Simulation summary

compound & method & result \\
\hline
atomic oxygen on the Os–Os–Nb(110) surface & PET-MAD (a learned potential) & E_ads(O) at 1/4 ML -5.25 eV; energy of adsorption of additional oxygen from 1/4 up to 1/2 monolayer coverage -3.51 eV; oxygen adsorption energy for the coverage step from 1/2 to 1 ML -2.08 eV; wavenumber of the perpendicular mode of adsorbed O at 1/4 ML 386 1/cm \\
sulfur dopant replacing silicon at site 1 of atomic plane 2 (coordinated by 4 Si) at the interface between silicon and amorphous Ti0.50Si0.50, sample 14 & r2SCAN (VASP, relaxed) & segregation energy relative to the bulk -1.77 eV; electron barrier height shift 0.00315 eV; ΔV on dopant incorporation -10.4 Å^3 \\
chemisorbed oxygen on Sc(0001) with -4% lattice strain & the mean of r2SCAN and BEEF-vdW & E_ads(O) at 1/4 ML -6.26 eV; adsorption-induced work-function shift ΔΦ at θ = 1/4 ML 0.02 eV; wavenumber of the perpendicular mode of adsorbed O at 1/4 ML 343 1/cm; swap energy of the two topmost layers of the oxygen-covered surface 0.00 eV per atom \\
a Σ5(210) grain boundary in Ir with P in hole 1 and B in hole 2, in a 2-fold cell & PET-MAD (a learned potential) & segregation energy per defect -1.20 eV; interfacial energy of the grain boundary 0.22 J m-2; excess volume 0.730 Å \\
Se hopping along Si¹⁺-Si³⁺-O at a Si(001)/SiO2 interface, model A (entry 48: Si-Si 2.38 Å, Si-O-Si 147°) & PET-MAD (a learned potential) & energy change ΔE of the diffusion jump 3.48 eV; diffusion barrier 3.81 eV \\
substitutional B on Si site 1 (2 Ge and 2 Si neighbors) in layer 3 of the a-Ti0.62(Si,Ge)0.38/Si0.5Ge0.5 interface (sample 1) & DFT (r2SCAN) & ΔV on dopant incorporation -12.0 Å^3; E_res after dopant removal 0.00085 eV; absolute residual volume change after dopant removal 0.30 Å^3 \\
Pb moving between two O atoms bonded to the same Si⁴⁺ at the Si(001)/SiO2 interface (model A, around site 7, with Si–O–Si angles of 131° and 134°) & PET-MAD (a learned potential) & E_form vs. the atom in crystalline Si 3.17 eV; energy change ΔE of the diffusion jump -1.61 eV \\
Pb migration along the O–Sn–O path (Sn replacing Si⁴⁺) at the Si(001)/SiO2 interface under +4.2% strain (model A, around site 1, Si–O–Si angles of 118° and 132°) & HSE06 (VASP, on a learned potential's structure) & E_form vs. the atom in crystalline Si -0.773 eV; energy change ΔE of the diffusion jump 0.839 eV \\
O2 on O-covered Pt(111) (θ_O = 1/2 ML) & HSE06 (VASP) & O2 dissociation barrier 2.4 eV; dissociative chemisorption energy ΔE_diss of O2 0.854 eV; Φ before O2 adsorption 6.31 eV \\
chemisorbed oxygen on Al(111) with +10.5% lattice strain & HSE06 (our DFT code) & E_ads(O) at 1/4 ML -4.16 eV; energy of adsorption of additional oxygen from 1/4 up to 1/2 monolayer coverage -4.65 eV; oxygen adsorption energy for the coverage step from 1/2 to 1 ML -5.28 eV; adsorption-induced work-function shift ΔΦ at θ = 1/4 ML -0.10 eV \\
arsenic dopant replacing silicon at site 1 of atomic plane 5 (coordinated by 4 Si) at the interface between silicon and amorphous Ti0.50Si0.50, sample 11 & r2SCAN (VASP, relaxed) & segregation energy relative to the bulk -0.23 eV; electron barrier height shift -0.565 eV; ΔV on dopant incorporation 2.31 Å^3 \\
O2 on a monolayer of Pd on Ru(0001), bare & PET-MAD (a learned potential) & O2 dissociation barrier 0.00 eV; dissociative chemisorption energy ΔE_diss of O2 -3.29 eV \\
chemisorbed oxygen on Re(0001) with -4% lattice strain & PET-MAD (a learned potential) & E_ads(O) at 1/4 ML -4.51 eV; energy of adsorption of additional oxygen from 1/4 up to 1/2 monolayer coverage -4.37 eV; oxygen adsorption energy for the coverage step from 1/2 to 1 ML -3.67 eV; wavenumber of the perpendicular mode of adsorbed O at 1/4 ML 572 1/cm \\
Σ = 13 (510) molybdenum grain boundary with O inserted in cavity 1 and a second O in place of the tightly packed Mo atom & PET-MAD (a learned potential) & segregation energy per defect -2.16 eV; excess volume 0.743 Å \\
Σ17(410) grain boundary in Cu with its roomy atom taken out, in a 2-fold cell & PET-MAD (a learned potential) & segregation energy per defect 0.0361 eV; interfacial energy of the grain boundary 1.33 J m-2; excess volume 0.504 Å \\
boron dopant replacing silicon at site 1 of atomic plane 4 (coordinated by 4 Si) at the interface between silicon and amorphous Ti0.50Si0.50, sample 14 & PET-MAD (a learned potential, unrelaxed) & segregation energy relative to the bulk -0.104 eV \\
oxygen on a monolayer of Ir on Ir on Rh(111) at -3.7% strain & the mean of r2SCAN and BEEF-vdW & E_ads(O) at 1/4 ML -1.39 eV; energy of adsorption of additional oxygen from 1/4 up to 1/2 monolayer coverage -1.04 eV; adsorption-induced work-function shift ΔΦ at θ = 1/4 ML 0.46 eV; wavenumber of the perpendicular mode of adsorbed O at 1/4 ML 530 1/cm; swap energy of the two topmost layers of the oxygen-covered surface 0.00 eV per atom \\
Σ5(310) grain boundary in Cu with S at interstitial site 1 and a vacancy at the loose site & LDA (SIESTA, on a learned potential's structure, single-ζ) & specific resistance γ_R 1.187 fΩ m² \\
Σ3(112) tungsten grain boundary with boron segregated to interstitial site 1 & r2SCAN (our DFT code, on a learned potential's structure) & specific resistance γ_R 1.239 fΩ m² \\
a Σ3(112) grain boundary in Mo with S in hole 1 and C in hole 2 and C in hole 3, in a 3-fold cell & r2SCAN (CP2K, on a learned potential's structure) & specific resistance γ_R 1.290 fΩ m² \\
oxygen on Rh(111) at +2% strain & BEEF-vdW (Quantum ESPRESSO, free layers: 2, layers: 4) & E_ads(O) at 1/4 ML -2.02 eV; wavenumber of the perpendicular mode of adsorbed O at 1/4 ML 424 1/cm \\
chemisorbed oxygen on Ir(111) with +4.5% lattice strain & r2SCAN (our DFT code, free layers: 2, k points: 12, layers: 4) & E_ads(O) at 1/4 ML -2.33 eV; adsorption-induced work-function shift ΔΦ at θ = 1/4 ML -0.064 eV; wavenumber of the perpendicular mode of adsorbed O at 1/4 ML 407 1/cm \\
P jump via O-Si⁴⁺-O (Si(110)/SiO2 interface, model C, around site 17, ∠Si-O-Si 136°/135°) & PET-MAD (a learned potential) & E_form vs. the atom in crystalline Si 5.32 eV; energy change ΔE of the diffusion jump -2.23 eV \\
Si-doped Ir Σ19(331) grain boundary (small-volume substitutional site) & PET-MAD (a learned potential) & segregation energy per defect -0.652 eV; excess volume 0.836 Å \\
Ge hopping along Si⁴⁺-O-Si⁴⁺ in amorphous SiO2, model E (across 31: Si-O-Si 133°) & PET-MAD (a learned potential, repeats: 2x2x1) & E_form vs. the atom in crystalline Si 3.48 eV; diffusion barrier 0.431 eV \\
chemisorbed oxygen on Pd(111) with -3% lattice strain & the mean of r2SCAN and BEEF-vdW & E_ads(O) at 1/4 ML -1.18 eV; energy of adsorption of additional oxygen from 1/4 up to 1/2 monolayer coverage -0.331 eV; oxygen adsorption energy for the coverage step from 1/2 to 1 ML 1.09 eV; adsorption-induced work-function shift ΔΦ at θ = 1/4 ML 0.55 eV; wavenumber of the perpendicular mode of adsorbed O at 1/4 ML 479 1/cm; swap energy of the two topmost layers of the oxygen-covered surface 0.00 eV per atom \\
selenium replacing silicon at site 2 (surrounded by 2 Ti and 3 Si) in atomic plane 2 of sample 14 of an amorphous Ti0.50Si0.50 contact on silicon & a tunnelling model on r2SCAN (our DFT code, on VASP's structure) & log₁₀ of the contact resistance-area product in Ω·cm² -9.04 \\
S-doped Ru (31-40) GB (interstitial site 1) & PET-MAD (a learned potential) & segregation energy per defect -1.45 eV; interfacial energy of the grain boundary 0.996 J m-2; excess volume 0.486 Å \\
Σ9(114) grain boundary in Co, second form, with F in hole 1 and C in hole 3 & PET-OMATPES (a learned potential) & segregation energy per defect -1.02 eV; interfacial energy of the grain boundary -0.0480 J m-2; excess volume 0.572 Å \\
carbon replacing silicon at site 2, surrounded by 2 Ti, 1 Ge and 2 Si, in an amorphous Ti0.33(Si,Ge)0.67 film contacting Si0.5Ge0.5 (sample 2) & DFT (r2SCAN) & ΔV on dopant incorporation -13.5 Å^3; E_res after dopant removal 0.00017 eV; absolute residual volume change after dopant removal 0.050 Å^3 \\
Cu Σ7(123) GB with interstitial O at site 1 & PET-MAD (a learned potential) & segregation energy per defect -0.86 eV; excess volume 0.528 Å \\
sample 2 of the Ge/amorphous Ti0.50Ge0.50 junction with Ge replaced by S at site 7 of the film (neighbour shell of 4 Ti and 1 Ge) & DFT (r2SCAN) & ΔV on dopant incorporation -1.46 Å^3; E_res after dopant removal 0.00031 eV; absolute residual volume change after dopant removal 0.037 Å^3 \\